Within r2SCAN+rVV10, Sr3MnFeO7 (I4mm) is found to have a net spin moment of 0.57 Bohr magnetons per atom.